DFT results

We ran r2SCAN+rVV10 on Mo₃Al₂C(100) on Ta(110), fit 4 and found that its work of separation is 4.88 J/m^2, its shortest interatomic distance across the interface is 2.09 Å and its Φ(Mo₃Al₂C) − Φ(Ta) is -0.690 eV.